Calculated properties

Q: What does DFT (PBE) give for CrH₃ (Pm3̄n)?
A: The net magnetization is 0.53 μ_B/atom.

Q: What does DFT (PBE) give for CoNiSi (P-62m)?
A: The net magnetization is 0.20 μ_B/atom.